Calculated properties

With transition-state theory on HSE06-D3(BJ)//r2SCAN+rVV10, we obtain for tricarbonyl(trimethylenemethane)ruthenium adsorbed on Si-H-terminated α-cristobalite SiO2(101) (4.9 groups/nm²) (cell footprint 1.63 nm²) (remark: not checked against measurements) a log10 of the molecular desorption rate constant in s⁻¹ at 150 °C of 12.3.